DFT results

Q: What does r²SCAN ΔSCF on r²SCAN+rVV10 geometries give for a surface Mo atom (bonded to 10 Mo, and to B of the adsorbate; level with the adsorbate-free surface's top heavy atom; one of 2 alike) beside reacted BCl3 (split into BCl (on Mo) and 2 × Cl (on Mo)) on uncovered (110) face of molybdenum (surface concentration Γ = 0.89 nm⁻²) (remark: its lab check passed, but had no case like this; other products may be lower)?
A: The BE(Mo 3d5/2) relative to the Fermi edge with single-line experimental calibration is 227.66 eV, the Mo 3d5/2 relative binding energy (substrate line set to zero) is -0.23 eV, the Mo 3d5/2 XPS shift due to initial-state effects, measured from the substrate's own peak is -0.20 eV and the final-state term of ΔE_B(Mo 3d5/2) relative to the substrate peak is -0.03 eV.

Q: What does PBEsol ΔSCF on r²SCAN+rVV10 geometries give for a Mo atom (bonded to 6 C, and to Si of the surface) of intact adsorbed Mo(CO)6 on CoSi2(111) without adsorbates, its outer trilayer consisting of one Co plane between two Si planes (surface concentration Γ = 0.91 nm⁻²) (remark: its lab check passed, but had no case like this; its calibration, in a metal, may not carry over; at best metastable, as a reacted form is lower; less sure for a transition metal in a compound)?
A: The BE(Mo 3d5/2) relative to the Fermi edge with single-line experimental calibration is 228.59 eV.

Task: estimate the RPBE ΔSCF on r²SCAN+rVV10 geometries result for a Mo atom (in MoO2; bonded to 2 O, and to 3 Cu of the surface) of the adsorbed product of the step MoO2Cl* → MoO2* + Cl* (earlier: MoO2Cl2 dissociates at its bond to Cl) on bare Cu(111) (coverage 1.14 per nm²) (remark: its lab check passed, but had no case like this; its calibration, in a metal, may not carry over; the product may have lower forms; about the mean of a spin-split line; less sure for a transition metal in a compound).
Answer: BE(Mo 3d5/2) relative to the Fermi edge with single-line experimental calibration 228.49 eV

Task: estimate the HSE06 ΔSCF on r²SCAN+rVV10 geometries result for a Mo atom (bonded to 2 O and 2 Cl, and to 2 O of the surface) of intact adsorbed MoO2Cl2 on pristine (-111) facet of m-HfO2 (surface concentration Γ = 0.76 nm⁻²) (remark: its lab check passed, but had no case like this; its calibration, in a metal, may not carry over; less sure, as electrons probably drifted into a level that the hole pulls down; functionals disagree widely; less sure for a transition metal in a compound).
Answer: Mo 3d5/2 core ionization energy (relative to the vacuum level of the surface with no adsorbate, calibrated using one experimental peak) 238.41 eV

Task: estimate the HSE06 ΔSCF on r²SCAN+rVV10 geometries result for a Mo atom (in Cl3HMoS; bonded to 3 Cl and S, and to O of the surface) of the adsorbed product of the step O-MoCl4* + H2S → O-MoCl3(SH)* + HCl (earlier: MoCl5 binds at O-H and loses Cl as HCl) on α-cristobalite SiO2(101) with 4.9 single silanols per nm² (coverage 0.61 per nm²) (remark: its lab check passed, but had no case like this; its calibration, in a metal, may not carry over; the product may have lower forms; less sure, as electrons probably drifted into a level that the hole pulls down; about the mean of a spin-split line; functionals disagree widely; less sure for a transition metal in a compound).
Answer: Mo 3d5/2 core ionization energy (relative to the vacuum level of the surface with no adsorbate, calibrated using one experimental peak) 238.86 eV